Relaxed structures from a DFT study of Ta on Pt's site at the 1/2⟨110⟩ 60° dislocation in Pt (Fm-3m)

They can include metastable forms and reference structures, such as a clean host or a free molecule. Learned potentials proposed many of the starting structures, and made any amorphous part.

The defect in the dipole's cell (Pt629Ta), relaxed in PBEsol with the first 432 atoms held:
630
Lattice="42.2779 0 -0.6929 1.1936 27.1104 0.6847 0 0 8.3149" pbc="T T T"
Pt 24.826 0.915 -0.37
Pt 29.762 0.766 -0.285
Pt 19.886 1.14 -0.294
Pt 26.504 3.087 -0.287
Pt 14.929 1.365 -0.198
Pt 28.166 5.28 -0.194
Pt 23.306 5.441 -0.23
Pt 25.012 7.633 -0.173
Pt 31.406 2.979 -0.138
Pt 41.211 3.319 -0.053
Pt 34.724 0.798 -0.013
Pt 39.685 1.034 0.012
Pt 36.293 3.096 -0.031
Pt 23.578 12.271 -0.046
Pt 20.491 14.74 0.061
Pt 22.11 16.962 0.119
Pt 6.497 8.136 0.16
Pt 23.827 19.183 0.162
Pt 19.104 19.406 0.208
Pt 25.807 21.382 0.175
Pt 20.867 21.591 0.25
Pt 27.601 23.53 0.167
Pt 29.29 25.69 0.233
Pt 3.283 10.302 0.276
Pt 22.611 23.738 0.27
Pt 24.325 25.874 0.278
Pt 1.832 7.935 0.397
Pt 19.376 26.111 0.375
Pt 3.902 3.552 0.641
Pt 0.425 5.613 0.55
Pt 34.325 25.638 0.584
Pt 2.385 1.282 0.67
Pt 5.384 5.79 0.67
Pt 7.409 1.505 0.841
Pt 42.799 23.824 0.782
Pt 39.347 25.862 0.753
Pt 27.291 0.828 1.023
Pt 22.359 1.022 1.047
Pt 17.409 1.259 1.143
Pt 24.053 3.176 1.091
Pt 12.444 1.446 1.191
Pt 28.954 3.017 1.151
Pt 19.124 3.394 1.151
Pt 9.064 3.68 1.159
Pt 25.738 5.352 1.16
Pt 20.866 5.542 1.173
Pt 15.929 5.752 1.247
Pt 22.625 7.728 1.214
Pt 32.248 0.738 1.261
Pt 33.849 3.011 1.324
Pt 14.135 3.605 1.255
Pt 10.762 5.854 1.346
Pt 17.899 7.949 1.26
Pt 13.284 8.148 1.343
Pt 24.306 9.941 1.27
Pt 19.616 10.17 1.302
Pt 37.2 0.908 1.405
Pt 42.171 1.156 1.377
Pt 38.747 3.204 1.353
Pt 8.763 8.133 1.436
Pt 14.958 10.408 1.369
Pt 21.236 12.392 1.36
Pt 16.558 12.638 1.411
Pt 22.828 14.614 1.423
Pt 2.049 26.11 1.411
Pt 7.009 26.345 1.436
Pt 10.299 10.499 1.458
Pt 11.866 12.784 1.473
Pt 18.149 14.861 1.467
Pt 13.451 15.044 1.499
Pt 8.742 15.061 1.545
Pt 19.773 17.083 1.526
Pt 15.062 17.283 1.539
Pt 10.327 17.362 1.539
Pt 7.154 19.589 1.536
Pt 3.893 21.74 1.505
Pt 8.726 21.892 1.52
Pt 5.439 24.047 1.453
Pt 5.625 10.413 1.583
Pt 7.17 12.741 1.56
Pt 4.032 14.919 1.631
Pt 5.595 17.263 1.58
Pt 21.477 19.298 1.577
Pt 2.381 19.417 1.591
Pt 16.719 19.502 1.596
Pt 11.931 19.631 1.558
Pt 23.322 21.483 1.603
Pt 13.566 21.857 1.617
Pt 25.098 23.625 1.606
Pt 10.327 24.161 1.561
Pt 26.805 25.769 1.621
Pt 4.186 8.041 1.68
Pt 18.426 21.693 1.653
Pt 20.14 23.853 1.695
Pt 15.229 24.049 1.711
Pt 31.791 25.648 1.723
Pt 21.849 25.993 1.715
Pt 11.971 26.372 1.709
Pt 16.908 26.219 1.792
Pt 2.878 5.714 1.933
Pt 1.406 3.435 2.005
Pt 4.893 1.414 2.082
Pt 36.84 25.73 2.113
Pt 41.839 25.987 2.124
Pt 6.46 3.672 2.175
Pt 24.826 0.915 2.402
Pt 29.762 0.766 2.487
Pt 19.886 1.14 2.478
Pt 9.943 1.492 2.474
Pt 26.504 3.087 2.484
Pt 21.594 3.28 2.498
Pt 23.306 5.441 2.541
Pt 14.929 1.365 2.573
Pt 31.406 2.979 2.634
Pt 16.637 3.508 2.587
Pt 28.166 5.28 2.577
Pt 18.411 5.65 2.59
Pt 8.079 5.824 2.644
Pt 25.012 7.633 2.599
Pt 20.252 7.835 2.617
Pt 36.293 3.096 2.741
Pt 41.211 3.319 2.719
Pt 11.615 3.668 2.662
Pt 13.394 5.828 2.683
Pt 15.576 8.061 2.684
Pt 21.955 10.049 2.667
Pt 17.285 10.295 2.717
Pt 23.578 12.271 2.726
Pt 34.724 0.798 2.759
Pt 39.685 1.034 2.783
Pt 11.017 8.177 2.773
Pt 12.629 10.482 2.798
Pt 18.898 12.518 2.77
Pt 14.214 12.732 2.826
Pt 20.491 14.74 2.833
Pt 2.986 23.939 2.84
Pt 4.534 26.236 2.789
Pt 6.497 8.136 2.932
Pt 7.97 10.47 2.898
Pt 9.519 12.784 2.899
Pt 15.803 14.967 2.87
Pt 11.096 15.078 2.904
Pt 22.11 16.962 2.891
Pt 17.423 17.193 2.923
Pt 7.96 17.331 2.938
Pt 12.695 17.344 2.923
Pt 23.827 19.183 2.934
Pt 4.767 19.512 2.939
Pt 9.541 19.634 2.925
Pt 25.807 21.382 2.947
Pt 1.466 21.637 2.916
Pt 6.312 21.83 2.886
Pt 11.142 21.902 2.95
Pt 27.601 23.53 2.939
Pt 7.883 24.131 2.87
Pt 9.486 26.403 2.935
Pt 3.283 10.302 3.048
Pt 4.817 12.664 3.001
Pt 6.387 15.004 2.968
Pt 3.231 17.173 3.01
Pt 19.104 19.406 2.98
Pt 14.325 19.58 2.967
Pt 20.867 21.591 3.021
Pt 15.994 21.783 3.035
Pt 22.611 23.738 3.042
Pt 12.779 24.121 3.044
Pt 29.29 25.69 3.004
Pt 24.325 25.874 3.05
Pt 17.681 23.958 3.103
Pt 19.376 26.111 3.147
Pt 1.832 7.935 3.169
Pt 14.443 26.308 3.173
Pt 0.425 5.613 3.322
Pt 2.385 1.282 3.441
Pt 3.902 3.552 3.412
Pt 5.385 5.79 3.442
Pt 34.325 25.638 3.356
Pt 39.347 25.862 3.524
Pt 7.409 1.505 3.613
Pt 42.799 23.824 3.553
Pt 27.291 0.828 3.794
Pt 22.359 1.022 3.818
Pt 17.409 1.259 3.915
Pt 28.954 3.017 3.923
Pt 24.053 3.176 3.863
Pt 19.124 3.394 3.923
Pt 9.064 3.68 3.931
Pt 25.738 5.352 3.931
Pt 20.866 5.543 3.944
Pt 32.248 0.738 4.032
Pt 12.444 1.446 3.963
Pt 14.135 3.605 4.027
Pt 15.929 5.752 4.018
Pt 22.625 7.728 3.986
Pt 17.9 7.949 4.032
Pt 24.306 9.941 4.042
Pt 42.171 1.156 4.149
Pt 33.849 3.011 4.096
Pt 38.747 3.204 4.125
Pt 10.763 5.854 4.118
Pt 13.284 8.148 4.114
Pt 19.616 10.17 4.074
Pt 14.958 10.408 4.14
Pt 21.236 12.392 4.132
Pt 37.2 0.908 4.177
Pt 8.763 8.133 4.208
Pt 10.299 10.499 4.23
Pt 16.558 12.638 4.183
Pt 11.866 12.784 4.245
Pt 22.828 14.614 4.195
Pt 18.149 14.861 4.239
Pt 5.439 24.047 4.225
Pt 2.049 26.11 4.182
Pt 7.009 26.345 4.208
Pt 7.17 12.741 4.331
Pt 13.451 15.044 4.271
Pt 8.742 15.061 4.316
Pt 19.773 17.083 4.298
Pt 15.062 17.283 4.311
Pt 10.327 17.362 4.311
Pt 21.477 19.298 4.349
Pt 7.153 19.589 4.308
Pt 11.931 19.631 4.33
Pt 3.893 21.74 4.277
Pt 8.726 21.892 4.292
Pt 10.327 24.161 4.332
Pt 5.625 10.413 4.355
Pt 4.032 14.919 4.403
Pt 5.595 17.263 4.352
Pt 2.381 19.417 4.362
Pt 16.719 19.502 4.367
Pt 23.322 21.483 4.375
Pt 18.426 21.693 4.425
Pt 13.566 21.857 4.389
Pt 25.097 23.625 4.377
Pt 26.805 25.769 4.392
Pt 4.186 8.041 4.452
Pt 20.14 23.853 4.467
Pt 15.229 24.049 4.482
Pt 31.791 25.648 4.495
Pt 21.849 25.992 4.487
Pt 11.971 26.372 4.48
Pt 16.908 26.219 4.564
Pt 2.878 5.714 4.705
Pt 1.406 3.435 4.777
Pt 4.894 1.414 4.854
Pt 6.46 3.672 4.947
Pt 36.84 25.729 4.884
Pt 41.839 25.987 4.895
Pt 24.826 0.915 5.174
Pt 19.886 1.14 5.25
Pt 9.943 1.492 5.246
Pt 29.762 0.766 5.259
Pt 14.929 1.365 5.345
Pt 26.504 3.087 5.256
Pt 21.594 3.28 5.27
Pt 28.166 5.28 5.349
Pt 23.306 5.441 5.313
Pt 31.406 2.979 5.406
Pt 16.638 3.508 5.359
Pt 11.615 3.668 5.433
Pt 18.412 5.65 5.362
Pt 8.079 5.824 5.416
Pt 25.012 7.633 5.37
Pt 20.252 7.835 5.389
Pt 21.955 10.049 5.439
Pt 34.724 0.798 5.53
Pt 36.293 3.096 5.513
Pt 41.211 3.319 5.491
Pt 13.394 5.828 5.455
Pt 15.576 8.061 5.456
Pt 11.017 8.177 5.545
Pt 17.285 10.295 5.489
Pt 23.578 12.271 5.498
Pt 18.898 12.518 5.542
Pt 39.685 1.034 5.555
Pt 12.629 10.482 5.569
Pt 14.214 12.732 5.597
Pt 20.491 14.74 5.604
Pt 15.803 14.967 5.641
Pt 2.986 23.939 5.612
Pt 7.883 24.131 5.642
Pt 4.534 26.236 5.56
Pt 6.497 8.136 5.703
Pt 7.97 10.47 5.67
Pt 9.519 12.784 5.67
Pt 6.387 15.004 5.739
Pt 11.096 15.078 5.675
Pt 22.11 16.962 5.663
Pt 17.423 17.193 5.695
Pt 7.96 17.331 5.71
Pt 12.695 17.344 5.695
Pt 23.827 19.183 5.705
Pt 4.767 19.512 5.711
Pt 9.541 19.634 5.697
Pt 14.325 19.58 5.739
Pt 25.806 21.382 5.718
Pt 1.465 21.637 5.688
Pt 6.312 21.83 5.658
Pt 11.142 21.902 5.722
Pt 27.6 23.529 5.711
Pt 9.486 26.403 5.706
Pt 3.283 10.302 5.819
Pt 4.817 12.664 5.772
Pt 3.231 17.173 5.782
Pt 19.104 19.406 5.751
Pt 20.867 21.591 5.793
Pt 15.994 21.783 5.807
Pt 22.61 23.738 5.813
Pt 12.779 24.121 5.815
Pt 29.29 25.69 5.776
Pt 24.325 25.874 5.822
Pt 1.832 7.935 5.94
Pt 17.68 23.958 5.875
Pt 19.376 26.111 5.919
Pt 14.443 26.308 5.944
Pt 0.425 5.613 6.093
Pt 34.325 25.638 6.127
Pt 2.385 1.282 6.213
Pt 3.902 3.552 6.184
Pt 5.385 5.79 6.213
Pt 42.799 23.824 6.325
Pt 39.347 25.862 6.296
Pt 7.409 1.505 6.384
Pt 27.291 0.828 6.566
Pt 22.359 1.022 6.59
Pt 24.053 3.176 6.634
Pt 17.409 1.259 6.687
Pt 12.444 1.446 6.735
Pt 28.954 3.017 6.695
Pt 19.124 3.394 6.695
Pt 9.064 3.68 6.702
Pt 25.738 5.352 6.703
Pt 20.866 5.543 6.716
Pt 32.248 0.738 6.804
Pt 14.135 3.605 6.798
Pt 15.929 5.752 6.79
Pt 22.625 7.728 6.758
Pt 17.9 7.949 6.803
Pt 24.306 9.941 6.814
Pt 19.616 10.17 6.846
Pt 37.2 0.908 6.948
Pt 42.171 1.156 6.921
Pt 33.849 3.011 6.867
Pt 38.747 3.204 6.897
Pt 10.762 5.854 6.889
Pt 13.284 8.148 6.886
Pt 14.958 10.408 6.912
Pt 21.236 12.392 6.904
Pt 8.763 8.133 6.98
Pt 10.299 10.499 7.002
Pt 16.558 12.638 6.954
Pt 11.866 12.784 7.017
Pt 22.828 14.614 6.966
Pt 18.149 14.861 7.011
Pt 13.451 15.044 7.042
Pt 3.893 21.74 7.048
Pt 5.439 24.047 6.996
Pt 2.049 26.11 6.954
Pt 7.009 26.345 6.979
Pt 5.625 10.413 7.126
Pt 7.17 12.741 7.103
Pt 8.742 15.061 7.088
Pt 19.773 17.083 7.07
Pt 5.595 17.263 7.123
Pt 15.062 17.283 7.083
Pt 10.327 17.362 7.083
Pt 21.477 19.298 7.12
Pt 2.381 19.417 7.134
Pt 16.719 19.502 7.139
Pt 7.153 19.589 7.08
Pt 11.931 19.631 7.101
Pt 23.322 21.483 7.147
Pt 8.726 21.892 7.063
Pt 25.097 23.625 7.149
Pt 10.327 24.161 7.104
Pt 4.186 8.041 7.224
Pt 4.032 14.919 7.174
Pt 18.426 21.693 7.196
Pt 13.566 21.857 7.16
Pt 20.14 23.853 7.239
Pt 26.805 25.769 7.164
Pt 15.229 24.049 7.254
Pt 31.791 25.648 7.266
Pt 21.849 25.992 7.259
Pt 16.908 26.219 7.336
Pt 11.971 26.372 7.252
Pt 1.406 3.435 7.549
Pt 2.878 5.714 7.477
Pt 4.893 1.414 7.625
Pt 6.46 3.672 7.718
Pt 36.84 25.729 7.656
Pt 41.839 25.987 7.667
Pt 9.943 1.492 8.018
Pt 21.594 3.28 8.042
Pt 16.637 3.508 8.131
Pt 18.411 5.65 8.134
Pt 11.615 3.668 8.205
Pt 8.079 5.824 8.187
Pt 13.393 5.828 8.227
Pt 20.252 7.835 8.16
Pt 15.576 8.061 8.227
Pt 21.955 10.049 8.211
Pt 11.017 8.177 8.317
Pt 17.285 10.295 8.261
Pt 12.629 10.482 8.341
Pt 18.898 12.518 8.314
Pt 4.533 26.236 8.332
Pt 7.97 10.47 8.442
Pt 14.214 12.732 8.369
Pt 9.519 12.784 8.442
Pt 15.803 14.967 8.413
Pt 11.096 15.078 8.447
Pt 6.312 21.83 8.429
Pt 2.986 23.939 8.384
Pt 7.883 24.131 8.414
Pt 4.817 12.664 8.544
Pt 6.387 15.004 8.511
Pt 17.423 17.193 8.467
Pt 7.96 17.331 8.482
Pt 12.695 17.344 8.467
Pt 4.767 19.512 8.483
Pt 9.541 19.634 8.468
Pt 14.325 19.58 8.511
Pt 1.465 21.637 8.46
Pt 11.142 21.902 8.493
Pt 9.485 26.403 8.478
Pt 3.231 17.173 8.554
Pt 15.994 21.783 8.578
Pt 17.68 23.958 8.647
Pt 12.779 24.121 8.587
Pt 14.443 26.308 8.716
Pt 40.858 10.074 -0.262
Pt 42.401 12.441 -0.335
Pt 39.257 14.58 -0.26
Pt 39.349 7.723 -0.168
Pt 36.135 9.893 -0.159
Pt 37.713 12.212 -0.209
Pt 33.006 5.254 -0.097
Pt 37.838 5.403 -0.083
Pt 29.794 7.5 -0.135
Pt 34.576 7.565 -0.114
Pt 31.4 9.776 -0.116
Pt 26.669 9.853 -0.117
Pt 28.282 12.095 -0.077
Pt 33.003 12.121 -0.124
Pt 29.862 14.36 -0.052
Ta 34.552 14.412 -0.136
Pt 25.166 14.496 0.011
Pt 31.415 16.652 -0.041
Pt 32.959 18.995 -0.023
Pt 26.765 16.726 0.051
Pt 28.439 18.987 0.076
Pt 30.988 21.287 0.073
Pt 32.676 23.463 0.27
Pt 36.348 21.347 0.76
Pt 37.83 23.592 0.782
Pt 41.309 21.53 0.87
Pt 39.896 19.207 1.019
Pt 40.055 12.329 1.12
Pt 41.612 14.701 1.058
Pt 38.438 16.836 1.139
Pt 30.591 5.236 1.246
Pt 27.404 7.557 1.228
Pt 41.733 7.829 1.162
Pt 38.498 9.964 1.186
Pt 35.343 12.168 1.216
Pt 36.895 14.47 1.185
Pt 35.417 5.314 1.307
Pt 40.268 5.505 1.276
Pt 32.191 7.513 1.269
Pt 36.962 7.629 1.253
Pt 29.037 9.795 1.271
Pt 33.773 9.831 1.253
Pt 30.637 12.069 1.289
Pt 25.925 12.166 1.323
Pt 32.225 14.361 1.277
Pt 33.763 16.646 1.276
Pt 35.228 18.994 1.252
Pt 27.508 14.404 1.367
Pt 29.092 16.655 1.395
Pt 30.704 18.966 1.417
Pt 24.438 16.839 1.475
Pt 26.148 19.073 1.507
Pt 28.348 21.309 1.507
Pt 30.122 23.472 1.532
Pt 33.66 21.318 1.563
Pt 0.936 10.183 1.743
Pt 2.469 12.556 1.678
Pt 0.868 17.07 1.681
Pt 35.277 23.471 2.024
Pt 40.327 23.709 2.187
Pt 42.272 19.314 2.335
Pt 38.857 21.427 2.257
Pt 42.402 12.441 2.436
Pt 40.792 16.958 2.445
Pt 40.859 10.072 2.51
Pt 39.279 14.586 2.522
Pt 37.542 19.101 2.501
Pt 29.801 7.509 2.636
Pt 39.349 7.72 2.602
Pt 36.139 9.866 2.621
Pt 37.698 12.222 2.565
Pt 34.561 14.401 2.6
Pt 36.107 16.734 2.613
Pt 33.005 5.252 2.674
Pt 37.84 5.396 2.687
Pt 34.578 7.555 2.656
Pt 31.404 9.782 2.654
Pt 26.668 9.852 2.654
Pt 28.275 12.095 2.695
Pt 32.984 12.081 2.655
Pt 29.844 14.357 2.728
Pt 31.429 16.639 2.728
Pt 25.161 14.496 2.78
Pt 26.763 16.729 2.823
Pt 28.436 18.989 2.847
Pt 32.952 19.02 2.757
Pt 30.982 21.29 2.845
Pt 32.674 23.463 3.042
Pt 1.686 14.816 3.072
Pt 36.36 21.351 3.53
Pt 41.307 21.53 3.641
Pt 37.837 23.592 3.552
Pt 41.636 14.704 3.831
Pt 39.897 19.206 3.791
Pt 41.733 7.828 3.934
Pt 40.055 12.327 3.888
Pt 38.449 16.838 3.912
Pt 30.59 5.238 4.016
Pt 40.267 5.504 4.049
Pt 32.191 7.51 4.041
Pt 27.406 7.557 3.999
Pt 36.969 7.604 4.027
Pt 29.035 9.795 4.043
Pt 33.773 9.81 4.027
Pt 38.499 9.962 3.956
Pt 35.341 12.143 4
Pt 36.906 14.478 3.969
Pt 35.223 19.012 4.024
Pt 35.415 5.307 4.08
Pt 30.626 12.066 4.062
Pt 25.921 12.163 4.096
Pt 27.485 14.406 4.14
Pt 32.209 14.358 4.06
Pt 33.758 16.672 4.059
Pt 29.092 16.656 4.163
Pt 24.438 16.839 4.247
Pt 30.697 18.966 4.186
Pt 26.148 19.073 4.279
Pt 28.347 21.31 4.28
Pt 33.685 21.337 4.335
Pt 30.121 23.471 4.305
Pt 0.936 10.183 4.515
Pt 2.469 12.557 4.45
Pt 0.872 17.074 4.454
Pt 35.289 23.476 4.796
Pt 38.855 21.427 5.031
Pt 40.327 23.708 4.959
Pt 42.272 19.313 5.108
Pt 42.402 12.44 5.208
Pt 40.792 16.955 5.218
Pt 40.859 10.071 5.28
Pt 37.696 12.224 5.337
Pt 39.275 14.584 5.275
Pt 37.54 19.099 5.273
Pt 33.005 5.253 5.447
Pt 29.8 7.509 5.409
Pt 34.578 7.555 5.43
Pt 39.35 7.72 5.375
Pt 31.404 9.782 5.427
Pt 26.668 9.852 5.427
Pt 36.14 9.867 5.378
Pt 32.982 12.081 5.413
Pt 34.548 14.407 5.438
Pt 36.105 16.732 5.369
Pt 37.839 5.397 5.463
Pt 28.275 12.096 5.467
Pt 29.842 14.358 5.481
Pt 31.428 16.645 5.501
Pt 32.949 19.037 5.515
Pt 25.162 14.497 5.557
Pt 26.764 16.728 5.596
Pt 28.437 18.989 5.619
Pt 30.987 21.292 5.615
Pt 1.686 14.815 5.849
Pt 32.678 23.462 5.814
Pt 36.35 21.341 6.306
Pt 37.832 23.59 6.325
Pt 41.308 21.529 6.412
Pt 41.612 14.7 6.604
Pt 39.894 19.205 6.563
Pt 41.733 7.829 6.706
Pt 38.499 9.964 6.724
Pt 40.054 12.329 6.656
Pt 38.437 16.833 6.686
Pt 30.591 5.236 6.788
Pt 40.267 5.505 6.821
Pt 32.19 7.513 6.813
Pt 27.404 7.556 6.77
Pt 36.962 7.63 6.799
Pt 29.037 9.794 6.815
Pt 33.772 9.83 6.8
Pt 30.637 12.07 6.834
Pt 35.337 12.172 6.784
Pt 32.22 14.366 6.845
Pt 36.889 14.472 6.753
Pt 33.76 16.649 6.836
Pt 35.226 18.986 6.794
Pt 35.417 5.315 6.852
Pt 25.926 12.167 6.868
Pt 27.509 14.404 6.913
Pt 29.093 16.656 6.933
Pt 24.439 16.839 7.019
Pt 30.703 18.969 6.957
Pt 26.148 19.073 7.051
Pt 28.348 21.308 7.052
Pt 33.665 21.314 7.109
Pt 30.122 23.471 7.077
Pt 2.469 12.556 7.222
Pt 0.868 17.07 7.226
Pt 0.936 10.183 7.287
Pt 35.278 23.47 7.568
Pt 40.329 23.711 7.73
Pt 38.864 21.441 7.8
Pt 42.272 19.313 7.879
Pt 40.786 16.955 7.989
Pt 37.545 19.115 8.044
Pt 36.091 16.697 8.15
Pt 1.681 14.814 8.618
